Simulation summary

formula & theory & remark & energy of the undecet relative to the singlet [kJ/mol] \\
\hline
gaseous [MnCl2]2 & PBE0-D3(BJ) & a ground state's spin is unsure & 6.0 \\